formula	space group	system	theory	result
CaAgSb	Pnma	holes	HSE06 + spin-orbit coupling	thermopower at 600 K for a doping level of 1e+18 cm⁻³ 217 uV/K; thermopower at 600 K for a doping level of 1e+19 cm⁻³ 187 uV/K; thermopower at 600 K for a doping level of 1e+20 cm⁻³ 76 uV/K
LiSmCu2P2	P-3m1	electrons	HSE06	thermopower at 600 K for a doping level of 1e+18 cm⁻³ -14 uV/K; thermopower at 600 K for a doping level of 1e+19 cm⁻³ -14 uV/K; thermopower at 600 K for a doping level of 1e+20 cm⁻³ -18 uV/K; thermopower at 600 K for a doping level of 1e+21 cm⁻³ -28 uV/K